Simulation summary

Task: estimate the transition-state theory on CCSD(T)//PBE0-D3(BJ) result for the gas-phase reaction RuI3 + NH3 → RuI2(NH2) + HI (remark: not checked against measurements; the saddle lies below the separated products; the program warned about an electronic state; the products need a change of spin; the barrier from the reactants' complex may be much higher).
Answer: log10 of the pseudo-first-order rate constant in s⁻¹ at 100 Pa of co-reactant and 200 °C -5.9, log10 of the pseudo-first-order rate constant in s⁻¹ at 100 Pa of co-reactant and 300 °C -4.2 and log10 of the pseudo-first-order rate constant in s⁻¹ at 100 Pa of co-reactant and 400 °C -3.1